Simulation summary

clean Ru(0001) versus NH2/NH3-terminated AlN(0001) (3:1 ratio, all topmost Al atoms capped), initial uptake of (1-ethyl-1,4-cyclohexadiene)(ethylbenzene)ruthenium with no inhibitor, precursor partial pressure 10 Pa by transition-state theory on rev-vdW-DF2//r²SCAN+rVV10 (no better than guessing on published processes) (remark: this method missed its lab check on sticking probabilities; first steps on ideal surfaces, not a film's selectivity; this approach missed its lab check on selectivity; uptake on AlN is rough; uptake on Ru(0001) may be too high) → lg of the substrate-to-substrate uptake rate ratio, Ru(0001) divided by AlN, T = 150 °C 25.7, lg of the substrate-to-substrate uptake rate ratio, Ru(0001) divided by AlN, T = 250 °C 22.3, lg of the substrate-to-substrate uptake rate ratio, Ru(0001) divided by AlN, T = 350 °C 19.9